Calculated properties

rev-vdW-DF2 gives cyclo[CH(O)CH₂CH₂CHCHCH₂CH₂CH]* on Ru(0001) a net Bader charge on the adsorbate of -0.95 e, a work function change on adsorption (one adsorbate per 1.02 nm²) of -1.22 eV and a highest harmonic wavenumber of the adsorbate of 2988 cm-1.